Computed values

crystal, space group, theory, remark, enthalpy of mixing ΔH_mix from the P42/nmc end members ZrO₂ and SnO₂ [meV per atom]
ZrSnO4, I41/a, HSE06, doubtful: it includes the strain energy of another functional's geometry, -24.14
Zr3SnO8, I-42m, HSE06, doubtful: it includes the strain energy of another functional's geometry, -12.13